Computed values

InAsS4 [I-4] was studied in HSEsol, where its formation energy from the elements equals -0.28 eV atom⁻¹. a GdIr₃B₂(20-21) slab [P6/mmm, No. 191] was studied in r2SCAN, where its WF equals 4.17 eV.